We ran EAM (force field) on orthorhombic Fe₂Pt₃Al(010) (Cmmm) (17.5 Å film) and found that its surface energy σ is 2.17 J m⁻².
We ran rVV10 on cubic TaIrZn₂(110) (F4̄3m) (6.5 Å film) (remark: doubtful: it includes the strain energy of another functional's geometry) and found that its surface energy σ is 1.80 J m⁻².
We ran r2SCAN on tetragonal HfZr₄Zn₅(110) (P4/mmm) (4.6 Å film) and found that its surface energy σ is 1.85 J m⁻².
When orthorhombic NbPtSi(001) (Pnma) (7.4 Å film) is calculated with HSE12 (remark: doubtful: it includes the strain energy of another functional's geometry), the surface energy σ is 2.51 J m⁻².
When trigonal Ag₂Cr₂TiSe₆(101̄0) (P3̄1m) (16.3 Å film) is calculated with r2SCAN, the surface energy σ is 0.62 J m⁻².
When the (11-20) surface of HgSbAs (P3m1) (21.8 Å film) is calculated with HSE06 (remark: doubtful: it includes the strain energy of another functional's geometry), the surface energy σ is 0.13 J m⁻².
We ran SevenNet-l3i5+D3(BJ) (machine-learned potential) on monoclinic Sr₂ZrSnO₆(010) (P2₁/c) (5.8 Å film) and found that its surface energy σ is 1.33 J m⁻².
We ran HSEsol on orthorhombic Fr₄RbBr₅(100) (Immm) (7.7 Å film) (remark: doubtful: it includes the strain energy of another functional's geometry) and found that its surface energy σ is 0.18 J m⁻².
We ran HSE06 on trigonal KRhSe₂(101̄0) (P3̄m1) (9.9 Å film) and found that its surface energy σ is 0.49 J m⁻².
When the (10-11) surface of 4H-Ag (P63/mmc) (6.6 Å film) is calculated with SCC-DFTB (tight binding), the surface energy σ is 1.19 J m⁻². Experiment gives Ag (Fm-3m) a mean surface energy of 1.14 J/m².
We ran r2SCAN on orthorhombic SrAs(100) (Immm) (11.4 Å film) and found that its surface energy σ is 0.71 J m⁻².
We ran r2SCAN on monoclinic Ag₂HgSnS₃Te(010) (Cm) (12.3 Å film) and found that its surface energy σ is 0.29 J m⁻².
We ran SevenNet-0 (machine-learned potential) on tetragonal NbRu₃(100) (I4/mmm) (7.7 Å film) and found that its surface energy σ is 2.44 J m⁻².
When the (11-20) surface of Cs2Y2S3Te (P3m1) (4.1 Å film) is calculated with HSE06, the surface energy σ is 0.29 J m⁻².
We ran HSE06 on monoclinic AlSb(010) (Cm) (9.6 Å film) (remark: doubtful: it includes the strain energy of another functional's geometry) and found that its surface energy σ is 0.18 J m⁻².
When rhombohedral MnPt₂Al₄(101̄1) (R3̄m) (10.8 Å film) is calculated with BEEF-vdW (remark: doubtful: it includes the strain energy of another functional's geometry), the surface energy σ is 1.72 J m⁻².
We ran SevenNet-l3i5 (machine-learned potential) on cubic Na₂LiCoH₆(110) (Fm3̄m) (9.9 Å film) and found that its surface energy σ is 0.47 J m⁻².
We ran GAM on rhombohedral Zr₆RuIn(101̄0) (R3̄) (11.7 Å film) (remark: doubtful: it includes the strain energy of another functional's geometry) and found that its surface energy σ is 2.00 J m⁻².
We ran mBEEF on orthorhombic TaPd₂(100) (Immm) (5.7 Å film) (remark: doubtful: it includes the strain energy of another functional's geometry) and found that its surface energy σ is 2.22 J m⁻².
We ran r2SCAN on tetragonal Ta₃WMo₂(101) (P4/mmm) (9.1 Å film) and found that its surface energy σ is 3.36 J m⁻².
We ran r2SCAN on orthorhombic NbIr(100) (Pmma) (20.5 Å film) and found that its surface energy σ is 2.26 J m⁻².
When hexagonal Ta₃AsP₂(112̄0) (P6̄m2) (9.9 Å film) is calculated with HSE06 (remark: doubtful: it includes the strain energy of another functional's geometry), the surface energy σ is 2.65 J m⁻².
When orthorhombic CdHgS₂(100) (Pna2₁) (3.6 Å film) is calculated with PET-MAD-S 1.6 (machine-learned potential), the surface energy σ is 0.27 J m⁻².
We ran HSE06 on rhombohedral MgYPd₄Sn₂(112̄0) (R3̄m) (6.9 Å film) (remark: doubtful: it includes the strain energy of another functional's geometry) and found that its surface energy σ is 1.06 J m⁻².
We ran r2SCAN on tetragonal SrMgPdSi₂(100) (I4̄m2) (6.3 Å film) and found that its surface energy σ is 1.15 J m⁻².
When rhombohedral BeZn₄S₃Te₂(112̄0) (R3m) (7.9 Å film) is calculated with PET-OMat-S (machine-learned potential), the surface energy σ is 0.07 J m⁻².
We ran PET-MAD-S 1.6 (machine-learned potential) on the (101) surface of BaAlSiF (P4/nmm) (11.5 Å film) and found that its surface energy σ is 0.71 J m⁻².
We ran HSE06 on tetragonal ScPd₇As₂(100) (I4/mmm) (6.0 Å film) (remark: doubtful: it includes the strain energy of another functional's geometry) and found that its surface energy σ is 1.19 J m⁻².
When the (100) surface of Li2CN2 (I4/mmm) (5.5 Å film) is calculated with LDA (remark: doubtful: it includes the strain energy of another functional's geometry), the surface energy σ is 0.47 J m⁻².
When trigonal NiCu₂(0001) (P3̄m1) (12.2 Å film) is calculated with EAM (force field), the surface energy σ is 2.05 J m⁻².
When tetragonal CrSi(101) (P4/nmm) (10.3 Å film) is calculated with PBEsol, the surface energy σ is 2.94 J m⁻².
We ran PBEsol on the (110) surface of K2PuCl6 (C2/m) (5.9 Å film) and found that its surface energy σ is 0.03 J m⁻².